Computed values

| Compound | Space group | Case | Functional | Theoretical energy gap [eV] |
|---|---|---|---|---|
| HfSnO$_{4}$ | Cmmm, orthorhombic | +1.6% biaxial strain in the (100) plane | GLLB-SC | 4.3 |